| compound | space group | theory | net spin moment [μ_B/atom] |
|---|---|---|---|
| ordered Ga0.75Al0.25N | P3m1 | hybrid DFT (HSE06) | 0.00 |